Calculated properties

Q: What does DFT (r2SCAN) give for Bi7 Mo4 O24 Y1 (P1)?
A: The bulk elastic modulus is 52 GPa.

Task: estimate the hybrid DFT (HSE06) result for O6 Te1 Zn3 (R-3).
Answer: calculated smallest direct band-gap energy E_g,dir 3.50 eV

Q: What does r²SCAN, quasi-harmonic to first order give for Cu3 Ge3 Nd2 Zn3 (P-62m)?
A: The average linear CTE at room temperature (r2SCAN) is 16.0 ×10⁻⁶ K⁻¹, the linear thermal expansivity α averaged from 300 K to 1000 K using the r2SCAN meta-GGA is 16.5 ×10⁻⁶ K⁻¹, the r2SCAN-calculated mean Grüneisen constant at room temperature is 1.94 and the r2SCAN thermal pressure coefficient at room temperature is 4.35 MPa/K.

Q: What does r²SCAN+rVV10 give for F10 Hf2 O2 Rb4 (C2/m)?
A: The formation enthalpy is -3.4 eV/atom.

Q: What does DD-r²SCANH with spin-orbit coupling give for Be1 O4 P1 Rb1 (Pna21)?
A: The E_g^dir − E_g (DD-r2SCANH) is 0.00 eV.

Q: What does r²SCAN+D4 give for La2GeI2 (R-3m)?
A: The formation enthalpy is -1.5 eV/atom.

Q: What does the Boltzmann equation for a metal (r²SCAN, scaled by Ziman's formula, with PBEsol's spin-orbit correction) give for Lu3 Se2 Sn1 (Immm) (spin-orbit: if heavy)?
A: The phonon contribution to the resistivity at 77 K from Ziman's formula with the r2SCAN functional and any spin-orbit coupling (SOC) correction is 4.84 μΩ-cm.

Task: estimate the r²SCAN+U result for Fe1 O2 Pt1 (R-3m).
Answer: total magnetic moment per atom 0.0 μB/atom

Task: estimate the DFT (r2SCAN) result for the (102) surface plane of chalcopyrite LiInTe2 (I-42d).
Answer: surface energy per unit area 0.4 J/m^2

Task: estimate the DFT (r2SCAN) result for Al3 Co1 O6 (R3) (temperature: 300, grain: 20).
Answer: lattice thermal conductivity κ_L in the c direction at room temperature from the phonon BTE with the r2SCAN functional 37.86 W m⁻¹ K⁻¹

Q: What does DFT (r2SCAN) give for O5 Sr2 Ti2 (P42/mmc) (wavelength: 633, thickness: 10)?
A: The polarised reflectance contrast ΔR at 633 nm is 7 points, the average C_abs/V of a small sphere in water (λ = 400–700 nm) is 3.5 μm² per μm³, the average C_abs/V of a small sphere in water (λ = 700–1350 nm) is 26.3 μm² per μm³ and the imaginary part of the interband dielectric function averaged over 800–2500 nm is 0.7.

Q: What does r²SCAN+rVV10 give for Au2 Hg1 O4 (I41/a)?
A: The cell volume per atom is 13 Å³/atom.

Task: estimate the phonons alone in PBEsol, with the spins held in order, at 300 K result for L12 Ni3Cu.
Answer: electron MFP for e-ph scattering ℓ_e-ph(300 K) 50.9 nm and phonon-limited electrical resistivity at room temperature 2.35 μΩ-cm

Q: What does DFT (r2SCAN) give for K3WN3 (Cmcm)?
A: The modulus of rigidity is 28 GPa and the modulus of elasticity is 72 GPa.

Q: What does AMSET (r²SCAN's bands fitted to HSE06's, with spin-orbit coupling) give for ordered Ba0.2Ca0.8Se (R-3m) (temperature: 300, bands: hse06, carriers: holes, doping: 19)?
A: The AMSET thermopower at room temperature for 10¹⁹ cm⁻³ hole doping is 263 μV K⁻¹.

Task: estimate the DFT (r2SCAN) result for O26 Sn7 Ti6 (P21/c).
Answer: modulus of rigidity 94 GPa and modulus of elasticity 245 GPa